Computed values

Crystal & Space group & Case & Theory & Remark & Work function [eV] \\
\hline
Mg4ScRh5 & P4/mmm & (110) surface, 4.4 Å film & GGA-PBEsol & - & 3.81 \\
NbMoS2Se2 & Cm & sheet, 2 layers & LDA & doubtful & 5.82 \\